low-cristobalite SiO2(101) with surface Si–CH3 species at an areal density of 4.9 nm⁻², surface C atom (bonded to 3 H, and to O of the adsorbate; 0.3 Å above the adsorbate-free surface's top heavy atom) beside reacted atomic O (turned into CH3O (with CH3 from the slab, on Si)), surface concentration Γ = 0.61 nm⁻² by r²SCAN+rVV10 (remark: other products may be lower) → C–H bond length 1.09 Å, d(C–O_ads) 1.42 Å